Compound	Case	Method	Remark	Result
amorphous SiO2 with a methylated surface, used as a model of SiOCH, having 2.8 Si-CH3 and 1.4 OH per square nanometer	reaction CCTBA → Co2(CO)5(C6H10)* + CO (CCTBA = dicobalt hexacarbonyl tert-butylacetylene) at a full inhibitor layer of (dimethylamino)trimethylsilane (bound by SiMe3(NMe2) + H* → SiC3H9* + C2H7N; 0.7 per nm²), 1.45 nm² cell	rev-vdW-DF2//r2SCAN+rVV10	not checked against measurements; its electronic state is in doubt; one patch of a glass that a learned potential made; the slab may have a lower form	final-state energy with products adsorbed, relative to reactants at infinite separation 1.32 eV; reaction energy including product desorption, relative to the separated reactants 1.54 eV
a-HfO2 with an OH site density of 6.7 sites/nm²	(cyclopentadienyl)tris(dimethylamido)hafnium adsorbed on a full inhibitor layer of benzotriazole (bound by benzotriazole + OH* → C6H4N3* + H2O; 4.2 per nm²), 1.19 nm² cell, gas at 10 Pa	transition-state theory on r2SCAN+rVV10	not checked against measurements; one patch of a glass that a learned potential made; with estimated vibrations	log10 θ_mol,eq (fractional, non-reactive) at 250 °C -7.0
bare Ru(0001)	tricarbonyl(trimethylenemethane)ruthenium adsorbed on a full inhibitor layer of CF3C2H4SH (bound by CF3C2H4SH → C3H4SF3* + ½ H2; 5.7 per nm²), 1.57 nm² cell	r2SCAN+rVV10	-	shortest distance from the molecule's C to an inhibitor's F 3.06 angstrom; height of the precursor's Ru relative to the undisturbed layer's topmost non-H atom 4.1 angstrom; sum of the Bader net atomic charges over the adsorbed molecule 0.03 e
bare W(110)	(cyclopentadienyl)tris(dimethylamido)zirconium adsorbed on a full inhibitor layer of butanethiol (bound by BuSH → C4H9S* + ½ H2; 6.1 per nm²), less one molecule per cell,, 1.48 nm² cell	transition-state theory on r2SCAN+rVV10	not checked against measurements; the reference layer relaxed to a lower form; with estimated vibrations	log10 k_des (k_des in s⁻¹) for desorption of the intact molecule at 150 °C 12.8